At the binary-encounter-Bethe (BEB) theory on Hartree-Fock orbitals with an ωB97M-V threshold level, gaseous AuI (name: gold monoiodide) (remark: not checked against measurements; its ionization threshold is unsure; Hartree-Fock's electronic state may differ from DFT's) shows a k<sub>ion</sub> (Maxwellian electrons, k<sub>BT</sub> = 2 eV) of 8e-16 m³/s, a k<sub>ion</sub> (Maxwellian electrons, k<sub>BT</sub> = 3 eV) of 5e-15 m³/s, a k<sub>ion</sub> (Maxwellian electrons, k<sub>BT</sub> = 5 eV) of 2.5e-14 m³/s and a k<sub>ion</sub> (Maxwellian electrons, k<sub>BT</sub> = 10 eV) of 1e-13 m³/s.

At the binary-encounter-Bethe (BEB) theory on Hartree-Fock orbitals with an ωB97M-V threshold level, gaseous TeO2 (name: tellurium dioxide) (remark: not checked against measurements) shows a k<sub>ion</sub> (Maxwellian electrons, k<sub>BT</sub> = 2 eV) of 1.1e-16 m³/s, a k<sub>ion</sub> (Maxwellian electrons, k<sub>BT</sub> = 3 eV) of 1.1e-15 m³/s, a k<sub>ion</sub> (Maxwellian electrons, k<sub>BT</sub> = 5 eV) of 7.7e-15 m³/s and a k<sub>ion</sub> (Maxwellian electrons, k<sub>BT</sub> = 10 eV) of 4.3e-14 m³/s.